First-principles data

When Fe3GaSi2 (P-3m1) is calculated with r2SCAN, the magnetic moment is 0.00 Bohr magnetons per atom. We ran r2SCAN+rVV10 on In4Sb3P (I-42m) and found that its magnetic moment is 0.00 Bohr magnetons per atom. When InAu$_{2}$Tm$_{2}$ (P4/mbm) is calculated with r2SCAN (remark: 4f moments left out), the magnetic moment is 0.00 Bohr magnetons per atom. When NiCo$_{2}$ (Pnma) is calculated with r2SCAN, the magnetic moment is 1.46 Bohr magnetons per atom. When InMg$_{2}$AsN$_{4}$ (Pmn2$_{1}$) is calculated with r2SCAN, the magnetic moment is 0.00 Bohr magnetons per atom. When CrB-type AlZr is calculated with optB86b-vdW, the magnetic moment is 0.00 Bohr magnetons per atom. When Bi$_{6}$TiO$_{16}$P$_{2}$ (C2) is calculated with HSE06, the magnetic moment is 0.00 Bohr magnetons per atom. We ran PBEsol on MgSn3 (Pm-3m) and found that its magnetic moment is 0.00 Bohr magnetons per atom. We ran r2SCAN on GaCo$_{4}$Fe (C2/m) and found that its magnetic moment is 1.64 Bohr magnetons per atom. We ran r2SCAN on Re$_{2}$V$_{13}$ (P$\bar{1}$) (remark: the magnetic order is undecided) and found that its magnetic moment is 0.07 Bohr magnetons per atom. We ran r2SCAN+U on V$_{3}$TiO$_{8}$ (P1) and found that its magnetic moment is 0.25 Bohr magnetons per atom. We ran r2SCAN on TaZr$_{3}$C$_{2}$N$_{2}$ (R$\bar{3}$m) and found that its magnetic moment is 0.00 Bohr magnetons per atom.